First-principles data

r2SCAN predicts that PtAuZn4 in C2/m has a theoretical band gap with spin-orbit coupling of 0.00 eV.
r2SCAN predicts that Ti3CSbN in P-3m1 has a theoretical band gap with spin-orbit coupling of 0.00 eV.
HSE06 predicts that Y3RuI3 in P21/m has a theoretical band gap with spin-orbit coupling of 0.00 eV.
r2SCAN predicts that Re2Co21B6 in Fm-3m has a theoretical band gap with spin-orbit coupling of 0.00 eV.
r2SCAN gives CrIr3 in Pmmn a theoretical band gap with spin-orbit coupling of 0.00 eV.
r2SCAN gives PdCu2Au in Fm-3m a theoretical band gap with spin-orbit coupling of 0.00 eV.
r2SCAN gives La8Sn5S in I-4 a theoretical band gap with spin-orbit coupling of 0.00 eV.
r2SCAN+U+rVV10 gives Rb3Mn2I8 in R-3m a theoretical band gap with spin-orbit coupling of 0.00 eV.